Computed values

## Re_3 adsorbed on TMS-functionalized α-cristobalite SiO2(101) (2.4 O-TMS and 2.4 OH groups per nm²), lowest form found, unreacted with the surface
r²SCAN+rVV10 results
remark: this method missed its lab check; an atom lies within the surface; may include a change of the surface itself; rests on an intact structure that is metastable against reacting with the surface
per-atom dissociation energy of the supported cluster into isolated adatoms: 2.50 eV
detachment energy of one atom to an isolated adatom: 3.85 eV

## Ti2 cluster on H-terminated Si(111) (one H per top Si atom), lowest form found, including any reaction with the surface
PBEsol results
remark: the same calculation in r2SCAN+rVV10 missed its lab check; it reacts with the surface, and a lower structure may well be missing
per-atom dissociation energy of the supported cluster into isolated adatoms: 0.41 eV

## Sb_3 on O-terminated TiN(111), O filling every site of the next N layer, lowest form found, unreacted with the surface
RPBE results
remark: the same calculation in r2SCAN+rVV10 missed its lab check; an idealized termination
per-atom dissociation energy of the supported cluster into isolated adatoms: 1.58 eV
detachment energy of one atom to an isolated adatom: 2.71 eV
Eb/n relative to isolated gas-phase atoms (positive = bound): 1.81 eV